Computed values

According to r2SCAN+rVV10, Ta4WOsTe2 [P4mm] has a heat of formation of -0.10 eV atom⁻¹.

According to r²SCAN, Ag1 Dy2 Rh1 [Fm-3m] has a heat of formation of -0.62 eV atom⁻¹.

According to r2SCAN+D4, (C2HN3Cl2)(Cl2) [P-1] has a heat of formation of -0.05 eV atom⁻¹.

At the r2SCAN+U level, Lu2 Mn1 O4 [Fd-3m] shows a heat of formation of -3.31 eV atom⁻¹.

According to r2SCAN+U, Mn2 Na3 O5 [P-1] has a heat of formation of -1.94 eV atom⁻¹.

At the r2SCAN+U level, Dy1 Fe4 La3 O12 [Pm] shows a heat of formation of -2.85 eV atom⁻¹.

At the r²SCAN level, Al1 Fe1 Ga1 [I4mm] shows a heat of formation of -0.12 eV atom⁻¹.

According to HSEsol, I1 La1 Se1 [R-3m] has a heat of formation of -2.04 eV atom⁻¹.

At the r²SCAN level, Ir1 Rh2 Sn3 Zr3 [P-62c] shows a heat of formation of -0.82 eV atom⁻¹.

According to r²SCAN, Pa1 Tc2 U1 [Fm-3m] has a heat of formation of -0.07 eV atom⁻¹.

According to r²SCAN, Eu2H2O [P-3m1] has a heat of formation of -1.58 eV atom⁻¹.

At the r2SCAN+rVV10 level, Fe2 Hg1 Se4 [Fd-3m] shows a heat of formation of -0.25 eV atom⁻¹.

According to HSE, Sc2PdHgSn2 [R3m] has a heat of formation of -0.74 eV atom⁻¹.

At the HSE level, Cd2 Ge1 O6 Ti1 [R-3] shows a heat of formation of -1.88 eV atom⁻¹.

At the r²SCAN level, Cr2N [P-31m] shows a heat of formation of -0.41 eV atom⁻¹. Measurements on it find a formation enthalpy of -30.8 kcal/mol (298.15 K, combustion calorimetry).

At the GGA-PBE level, Ba2Lu2O4Te [P21/c] shows a heat of formation of -2.89 eV atom⁻¹.